First-principles data

zinc-blende InP [F-43m], -1.2% biaxial strain in the (001) plane; DFT-PBEsol; ρ_calc: 4.821 g/cm3; average nearest-neighbour interatomic distance: 2.536 Å; shortest P nearest-neighbour distance: 2.536 Å; largest P–ligand distance in the first coordination shell: 2.536 Å; ε_zz (z normal to the (001) plane): 1.324 % [measured: unstrained InP (cubic, F-43m): density 4.79 g/cm³]